Computed values

* Cd$_{2}$GaBiO$_{6}$ [R3]: r²SCAN volume per atom 12.3 Å3/atom
* NaGaTe2 [P-4m2, No. 115]: HSE06 volume per atom 34.3 Å3/atom